HfSe2 (space group P42/nmc)
functional: DFT (PBE)
density: 7.795 g/cm³
mean distance to the nearest neighbour: 2.671 Å
lattice constant a: 4.608 Å
lattice constant c: 6.751 Å
mean distance from the Se site to its 2 nearest neighbours: 2.671 Å
measured: HfSe2 (P-3m1): density = 7.46 g/cm³